Q: What does r²SCAN+rVV10 give for (Na, F) co-substituted perovskite BaZrO3 (1 Na on Ba sites and 1 F on O sites per 8 formula units) (lowest arrangement found, stress-free, space group Amm2) (remark: not checked against measurements)?
A: The mean bond length of Ba is 2.935 Å, the shortest bond of Ba is 2.796 Å, the effective coordination number of Ba is 11.6, the largest displacement of Ba from its ideal site is 0.06 Å, the mean bond length of Na is 2.868 Å and the shortest bond of Na is 2.716 Å.

Q: What does r²SCAN+rVV10 give for the 8-formula-unit BaZrO3 perovskite supercell with 6 Sn substituted for Zr (one quasi-random cell, stress-free, space group P4/mmm) (remark: not checked against measurements)?
A: The mean bond length of Ba is 2.927 Å, the shortest bond of Ba is 2.897 Å, the effective coordination number of Ba is 12.0, the largest displacement of Ba from its ideal site is 0.03 Å, the mean bond length of Sn is 2.064 Å and the shortest bond of Sn is 2.044 Å.

Q: What does r²SCAN+rVV10 give for perovskite BaZrO3 with 1 Al for Zr and 1 interstitial H in 8 formula units (lowest arrangement found, stress-free, space group Pm) (remark: not checked against measurements; its symmetry isn't settled)?
A: The mean bond length of Ba is 2.941 Å, the shortest bond of Ba is 2.814 Å, the effective coordination number of Ba is 11.8, the largest displacement of Ba from its ideal site is 0.09 Å, the mean bond length of Zr is 2.093 Å and the shortest bond of Zr is 2.029 Å.